First-principles data

transition-state theory on HSE06-D3(BJ)//r2SCAN+rVV10 with a ωB97M-V cluster correction predicts that the etch step (*O)Si(CH3)3 + HF(g) + H2O(g) → *OH + H2O(g) + SiF(CH3)3(g) (HF breaking the last Si-O back bond, with H2O as the proton's relay) on α-cristobalite SiO$_2$(101) at a single-silanol coverage of 4.9 groups/nm² (1.63 nm² surface cell) (remark: r2SCAN+rVV10 missed its lab check on barriers) has a log₁₀[k(25 °C)/s⁻¹] for reaction from the adsorbed complex of -15.4, a log₁₀[k(250 °C)/s⁻¹] for reaction from the adsorbed complex of -3.7 and a log₁₀[k(600 °C)/s⁻¹] for reaction from the adsorbed complex of 2.4.